Calculated properties

Formula & Symmetry & Case & Method & Remark & Highest zone-center phonon [cm⁻¹] \\
\hline
BaMg$_{2}$Cu$_{2}$ & I4/mmm & - & HSE06 & without LO-TO splitting & 221 \\
AlSc2In & Cmcm & - & PET-OMAD-S (machine-learned potential) & doubtful: it relaxed to a cell whose proportions differ from the given one's by over 8%; without LO-TO splitting & 303 \\
Mg6La4LiAg & Fmm2 & - & SevenNet-l3i5 (machine-learned potential) & without LO-TO splitting & 242 \\
Ni$_{2}$ZnSb & Fm$\bar{3}$m & - & r²SCAN & without LO-TO splitting & 178 \\
CdZn4SeTe4 & R3m & -1.2% biaxial strain in the (10-10) plane & r²SCAN & without LO-TO splitting & 225 \\
tetragonal LiYO$_{2}$ & - & - & r²SCAN & without LO-TO splitting & 510 \\
MnFeAl$_{2}$ & P4/mmm & - & GGA-PBEsol & without LO-TO splitting & 352 \\
K$_{2}$CdSnS$_{4}$ & C2 & - & r2SCAN+D3(BJ)-ATM & without LO-TO splitting & 356 \\
Ca$_{4}$Pt & Pm$\bar{3}$m & - & GGA-PBEsol & without LO-TO splitting & 221 \\
KYO$_{2}$ & P6$_{3}$/mmc & - & r2SCAN+D3(BJ)-ATM & without LO-TO splitting & 524 \\
Zr4PdAg & Cmmm & - & EAM (force field) & doubtful: it relaxed to a cell whose proportions differ from the given one's by over 8%; without LO-TO splitting & 196 \\
Ba4Pd4Te3Se & Imm2 & - & GGA-PBEsol & without LO-TO splitting & 174 \\
TaW$_{2}$VP$_{4}$ & C2 & - & SevenNet-0 (machine-learned potential) & without LO-TO splitting & 339 \\
Heusler TiFe$_{2}$Sn & - & - & LDA & without LO-TO splitting & 275 \\
Zr3NiIn2 & P-3m1 & - & GGA-PBEsol & without LO-TO splitting & 220 \\
omega-phase Ti & - & under uniaxial strain of +1.5% in the [0001] direction & HSEsol & without LO-TO splitting & 250 \\
Mg$_{2}$HfTiO$_{6}$ & R3 & under uniaxial strain of -1.5% in the [0001] direction & GGA-PBEsol & without LO-TO splitting & 764 \\
Hf$_{2}$Ir$_{6}$C & Fm$\bar{3}$m & - & MACE-MPA-0 (machine-learned potential) & without LO-TO splitting & 449 \\
AlBAs$_{2}$ & P$\bar{4}$m2 & - & GGA-PBEsol & without LO-TO splitting & 621 \\
ordered Mg$_{0.5}$Hg$_{0.5}$Se & P$\bar{4}$m2 & biaxially strained by +2.4% in the (001) plane & HSE06 & without LO-TO splitting & 271 \\
A15 Ta3Au & Pm-3n & - & GGA-PBEsol & without LO-TO splitting & 209 \\
Sr$_{2}$P$_{2}$O$_{7}$ & C2/m & - & r²SCAN & without LO-TO splitting & 1101 \\
VRu & Cmmm & - & r²SCAN & without LO-TO splitting & 270 \\
BeZnS$_{2}$ & Pmn2$_{1}$ & - & SevenNet-l3i5 (machine-learned potential) & without LO-TO splitting & 567 \\